Calculated properties

We ran LAK on r2SCAN geometries on a Zn atom (bonded to 4 O; 3.91 Å from the defect) at an O vacancy holding one H (charge -1; as H on metal; the missing O was bonded to 1 In, 1 Ga and 1 Zn; nearest metals Zn at 1.6 Å, Ga at 2.0 Å, In at 2.5 Å, Ga at 3.2 Å and Zn at 3.7 Å) in low-density amorphous InGaZnO4 (4.75 g/cm³) (remark: such values missed their lab check; a learned potential made the glass; metals trap two of the electrons, and in HSE06 such forms are almost never as stable as charge +1) and found that its ⁶⁷Zn quadrupole coupling C_Q (eQV_zz/h) is 21.4 MHz.